With DFT-LDA, we obtain for Fe_Mo (next to 4 Mo and 4 W) in ordered W0.25Mo0.75 [Fm-3m] (16.7% Fe-doped) (remark: doubtful: the moment doesn't fit the electron count, so bands are partly filled on this k-mesh) a net spin moment of the cell of 1.823 μB and a largest spin moment on one atom of 1.824 μB.
Calculations on V_Ti (q = 0) (site 1 of 4) in Pt4Ti4GeSi3 [R3m] (36 atoms per supercell) with r2SCAN meta-GGA (remark: doubtful) yield a net spin moment of the cell of 2 μB.
With DFT (PBEsol), we obtain for La_Gd in M-gadolinium tantalate (site fraction 1/4) a net spin moment of the cell of 21 μB and a largest spin moment on one atom of 6.875 μB.
Calculations on a neutral Ga vacancy (site 2 of 3) in Ga3AlP3As [Pmm2] (32-atom cell) with DFT-LDA (remark: doubtful) yield a net spin moment of the cell of 0.181 μB and a largest spin moment on one atom of 0.019 μB.
Calculations on Fe_Mn in ilmenite-type MnCoO3 (site fraction 1/8) with r2SCAN meta-GGA yield a net spin moment of the cell of 1 μB.
With HSE06 hybrid DFT, we obtain for V_Se (q = 0) (4-fold site) in MnTa2Se4 [P-1] (28 atoms per supercell) a net spin moment of the cell of 0.039 μB and a largest spin moment on one atom of 4.401 μB.
Calculations on S_Cl (site 2 of 2) in rubidium chloride [R3m] (12.5% S-doped) with DFT (PBEsol) yield a net spin moment of the cell of 1 μB.
With DFT-LDA, we obtain for Sb_S in Cu2Rb2STe [Amm2] (site fraction 1/6) a net spin moment of the cell of 1 μB and a largest spin moment on one atom of 0.649 μB.
Calculations on Pd_Cu in Cu2AgPS4 [Pmn2_1] (25% Pd-doped) with r2SCAN meta-GGA yield a net spin moment of the cell of 1 μB and a largest spin moment on one atom of 0.401 μB.
With r2SCAN meta-GGA, we obtain for Ag_Cu in HCuOF [P2_1/c] (site fraction 1/8) a net spin moment of the cell of 0.000 μB and a largest spin moment on one atom of 0.721 μB.
Calculations on V_Mg (q = 0) in Zn5MgO6 [P-4m2] (48 atoms per supercell) with r2SCAN meta-GGA yield a net spin moment of the cell of 2 μB and a largest spin moment on one atom of 0.401 μB.
Calculations on Cl_Te (next to 3 As and 3 Sn) in Sn2As2Te5 [P-3m1] (site fraction 1/20) with vdW-DF2 (remark: doubtful) yield a net spin moment of the cell of 0.009 μB and a largest spin moment on one atom of 0.001 μB.